Computed values

compound, space group, case, method, remark, surface energy [J m⁻²], experiment
(100) Li3CaYSiN4 surface, No. 12, -, r2SCAN, -, 1.14, -
(0001) SrCa3Zr16C12N8 surface, No. 166, -, r2SCAN, -, 1.53, -
PdAu, I41/amd, (213) surface, r2SCAN, -, 1.46, -
(105) ScNb2Tc2 surface, No. 139, -, r2SCAN, -, 2.43, -
2H-CuScO2, P63/mmc, (21-30) surface, r2SCAN, -, 1.11, -
(110) YRu2B2 surface, No. 70, -, r2SCAN, -, 2.11, -
(310) MgCd2Se2S surface, No. 36, -, r2SCAN+rVV10, -, 0.51, -
(010) MAB phase Mo2AlB2 surface, -, -, LDA, -, 2.57, -
(010) CuAu5In surface, No. 11, -, r2SCAN, -, 0.81, -
(010) Gd2Zr2O7 surface, No. 9, -, r2SCAN, -, 1.22, -
(011) Y2IrO6 surface, No. 14, -, r2SCAN, -, 0.82, -
YSc7V7O28(NO4), No. 42, (110) surface plane, r2SCAN, -, 0.74, -
(0001) CdSe3I2 surface, No. 147, -, r2SCAN, -, 0.02, -
(001) NaLa2Al3Hf2O12 surface, No. 142, -, r2SCAN, -, 1.44, -
(30-31) CaRh3Ga2 surface, No. 191, -, PBEsol, -, 1.63, -
ZnInSbTe, Pmn21, (122) surface, r2SCAN+rVV10, -, 0.50, -
(001) Rb3CoSe3 surface, No. 64, -, r2SCAN+rVV10, -, 0.22, -
LiMgCdAlTe4, I-4, (103) surface, r2SCAN+rVV10, -, 0.54, -
MgTiN2, Pnma, (010) surface, r2SCAN, -, 0.99, -
(001) Bi5Ti2Ta15Nb2O54 surface, No. 1, -, r2SCAN, -, 0.98, -
Ba10V6O25, P-6, (0001) surface, r2SCAN+rVV10, -, 0.66, -
(21-30) wurtzite InAs surface, No. 186, -, r2SCAN+rVV10, -, 0.63, "InAs (F-43m): surface energy = 0.43 J/m² (single crystal, (110) face, indentation)"
(111) Sc3TiRh4SbTe3 surface, No. 215, -, r2SCAN+rVV10, may be polar, 1.73, -
ErPt2Ga, P63/mmc, (10-16) surface, r2SCAN, -, 1.47, -